Calculated properties

HfN₃Sc₂ [Immm, No. 71] by GGA-PBEsol → bulk modulus 237 GPa
ordered Mg₀.₇₅Zn₀.₂₅Te [P-43m, No. 215] by r²SCAN+rVV10 → bulk modulus 41 GPa
MoNb₂O₆ [P2/c, No. 13] by r²SCAN+U → bulk modulus 187 GPa
RbSH [P21/m] by r²SCAN → bulk modulus 14 GPa
MgMnSiO4 [Pnma] by r²SCAN+U → bulk modulus 129 GPa
Er3CuGeS7 [P63] by r²SCAN+rVV10 → bulk modulus 73 GPa
Ag₄Se₃Tl [P4/mmm, No. 123] by r²SCAN+rVV10 → bulk modulus 48 GPa
NiIrO4 [Cmmm] by r²SCAN+U → bulk modulus 191 GPa
Al₂Hf₆Ni [P-62m, No. 189] by r²SCAN → bulk modulus 126 GPa
Cu₂Ga₄Li [P4/mmm, No. 123] by r²SCAN → bulk modulus 83 GPa
C₃N₄Ti₈ [I4/mmm, No. 139] by r²SCAN → bulk modulus 254 GPa
NbV2C [Cmcm] by r²SCAN → bulk modulus 256 GPa